Calculated properties

Crystal; System; Theory; Remark; Mean Hf 4f binding energy shift in the initial-state approximation, relative to the average binding energy in amorphous HfO2 at 3–5.5 Å from the metal [eV]; Lowest Hf 4f binding energy shift in the initial-state approximation, relative to the average binding energy in amorphous HfO2 at 3–5.5 Å from the metal [eV]; Maximum initial-state Hf 4f core-level shift relative to the mean line in amorphous HfO2 3 to 5.5 Å from the metal [eV]
amorphous HfO2 sandwiched between two W(110) electrodes; model's 4 Hf atoms bonded to eight O in the amorphous HfO2 in a stack; PBEsol on r2SCAN geometries; "atoms' shifts narrowly missed their lab check; one small model of the interface; the stack has a lower, rebuilt form; the shift's zero is unsure by a few tenths of an eV; the frozen core made Hf's shifts 21% too large in test molecules"; 0.02; -0.18; 0.23